Computed values

Calculations on C14 Ta$_2$Ni$_3$Si (wavelength: 633, thickness: 10) with PBEsol yield a mean absorption of a small sphere in water from 400 to 700 nm of 13.5 μm² per μm³, a mean absorption of a small sphere in water from 700 to 1350 nm of 4.4 μm² per μm³ and a mean ε2 of the transitions between bands from 800 to 2500 nm of 45.0. With PBEsol, we obtain for La4In2O (space group I4/mmm) (wavelength: 633, thickness: 10) a mean absorption of a small sphere in water from 400 to 700 nm of 26.0 μm² per μm³, a mean absorption of a small sphere in water from 700 to 1350 nm of 6.0 μm² per μm³ and a mean ε2 of the transitions between bands from 800 to 2500 nm of 33.8.